Calculated properties

We ran HSE06@PBE on Zr₂SnPbO₆ (P4/mmm) and found that its calculated smallest direct gap is 3.112 eV.

We ran PBEsol on TiAgSc₂N₄ (P-6m2) and found that its volume is 13 Å³ per atom.

When AlMo (Cmmm) (uniaxial strain ε = +3% along [100]) is calculated with LDA, the D(E) averaged from about 0.2 eV below to about 0.2 eV above EF is 0.634 states/eV per atom.

We ran PBEsol on HfVO4 (Pc) (-0.75% biaxial strain in the (010) plane) and found that its d_max from Hf to its first coordination shell is 2.213 Å and its strain component in the direction normal to (010) is 0.850 %.

We ran PBE on IrRhO₄ (Cmmm) and found that its D(E) averaged from about 0.2 eV below to about 0.2 eV above EF is 0.544 states/eV per atom.

When ordered PbS₀.₂₅Se₀.₂₅Te₀.₅ (C2/m) is calculated with rev-vdW-DF2 (remark: doubtful), the hole effective mass (harmonic mean over directions) is 0.130 m₀.

When HfZrMo2N4 (Pmm2) (+2% biaxial strain in the (001) plane) is calculated with PBEsol, the volume is 11 Å³ per atom.

When cubic KBH4 (F-43m) (-1% uniaxial strain along [110]) is calculated with r2SCAN (remark: doubtful), the average electron effective mass is 0.65 m₀.